formula & symmetry & case & functional & remark & result & lab value \\
\hline
GaSe (11-20) & No. 194 & 13.4 Å thick & PET-MAD-S 1.6 (machine-learned potential) & - & surface formation energy 0.2 J/m^2 & - \\
InGaSb2 (11-20) & No. 156 & 6.7 Å thick & AM05 & - & EA 4.2 eV & - \\
CdHgSSe (11-20) & No. 156 & 6.5 Å thick & vdW-DF-cx & - & E_vac − E_VBM 5.9 eV & - \\
hcp Hf & No. 194 & - & DFT-PBEsol & - & lattice parameter along the a axis 3.157 Å; c-axis lattice parameter 4.989 Å; ρ_calc 13.77 g/cc; ⟨d_NN⟩ 3.089 Å; shortest nearest-neighbor distance 3.089 Å & a = 3.197, c = 5.057 Å (alpha, close-packed hexagonal), density = 13.29 g/cm³ \\
KTlI2 (110) & No. 123 & 6.1 Å thick & DFT-PBE & - & surface formation energy 0.1 J/m^2 & - \\
TiMoSi2 (100) & No. 31 & 4.0 Å thick & DFT-PBEsol & doubtful: it includes the strain energy of another functional's geometry & surface formation energy 2.2 J/m^2 & - \\
WMoTe4 & No. 8 & atomically thin sheet, 1-layer & r2SCAN+rVV10 & - & EA 3.8 eV & - \\
Ni3Fe & No. 139 & - & LDA (VWN) & - & DOS within ~0.4 eV of E_F 1.061 states/eV per atom; spin polarization P close to the Fermi level -51.84 %; maximum local spin moment 2.761 μB & Ni3Fe (phase not stated): ordered moment = 2.97 μB (for Fe, ordered alloy, order about 0.9 assumed, neutron diffraction) \\
Zr2Ag (001) & No. 139 & 17.9 Å thick & DFT-PBE & - & DOS within ~0.2 eV of E_F 1.009 states/eV per atom & - \\
rock-salt SrS & Fm-3m & (001) surface, 17.9 Å film & HSE06@PBE & - & calculated lowest direct band-gap energy E_dir 3.480 eV & bulk SrS (NaCl type, Fm-3m): smallest direct gap = 4.83 eV (single crystal, 2 K, direct gap at X point) \\
WMoO6 & No. 26 & atomically thin sheet, 1-layer & DFT-PBE & doubtful & E_vac − E_VBM 8.6 eV & - \\
Ta8CoNi3 & No. 89 & - & PET-OMat-S (machine-learned potential) & - & bulk modulus B_0 206 GPa & - \\
SiC (11-20) & No. 166 & 4.6 Å thick & DFT (LDA) & - & ⟨d_NN⟩ 1.630 Å; slab thickness between the outermost nuclei 2.816 Å; shortest nearest-neighbor distance 1.383 Å & - \\
VTaC2 & No. 123 & neutral C vacancy (Vac_{C}) (next to 4 Ta and 2 V), simulation box of 32 atoms & DFT-PBE & - & average outward breathing displacement of the defect's nearest neighbours 0.095 Å; maximum displacement of a host atom from its unrelaxed position 0.131 Å & - \\
TaNbP2 (010) & No. 7 & 18.7 Å thick & DFT-PBEsol & - & surface formation energy 2.5 J/m^2 & - \\
GeSi2 & No. 15 & - & HSE06@PBE & - & calculated band gap 1.0 eV & - \\